Simulation summary

formula  system  functional  remark  result
initially clean α-Al₂O₃(0001) surface with 2.9 O atoms per nm² each replaced by 2 Cl  1.37 nm² cell  rev-vdW-DF2//r²SCAN+rVV10  a rebuilt layer, which a real surface needn't reach  vacuum-level shift ΔE_vac from the unmodified surface, with the slab-interior potential as reference 1.94 eV
gaseous Rh(MeCp)(cod)  name: (1,5-cyclooctadiene)(methylcyclopentadienyl)rhodium  binary-encounter-Bethe (BEB) theory on G0W0 levels//ωB97X-D3(BJ)  not checked against measurements  maximum total EI cross section 45.5 Å²; electron energy E_max at peak ionization cross section 70 eV
bare (0001) face of beta-Si₃N₄  F atom (bonded to Si of the surface) of reacted hexafluorobutadiene (split into C2F3 (on N and Si), C2F2 (on N and Si) and F (on Si)), coverage 0.67 per nm²  HSE06 ΔSCF on r²SCAN+rVV10 geometries  not checked against measurements; the surface is metastable, as it has a lower form; other products may be lower  F 1s core-level shift vs. gas-phase C₄F₆ (F bonded to C, F–C bond length 1.31 Å) -3.41 eV
SiH₃N(CH₃)₂ on silicon-terminated CoSi₂(111) with a pre-existing 1,4-diisopropyl-1,4-diazabutadiene (iPr-DAD) coverage of 0.7 per nm²  1.49 nm² cell, iPr-dad: 1,4-diisopropyl-1,4-diazabutadiene  r²SCAN+rVV10//rev-vdW-DF2  the same calculation in rev-vdW-DF2 missed its lab check on clean surfaces; it may split as it lands; the clean surface's cell may differ in width  weakening of adsorption relative to the clean surface (positive if weaker) 0.10 eV